r2SCAN+rVV10 gives a surface Zr atom (bonded to 6 O, and to O of the adsorbate; 1.2 Å below the adsorbate-free surface's top heavy atom) beside reacted EtCOOH (split into C3H5O2 (on Zr) and H (on O)) on monoclinic ZrO2(-111) hydroxylated to 4.5 bridged OH groups/nm² (surface coverage 0.75 nm⁻²) (remark: other products may be lower) a shortest Zr-O bond distance of 2.07 angstrom, a longest Zr–O bond length of 2.26 angstrom and a Zr–O(ads) bond length of 2.18 angstrom.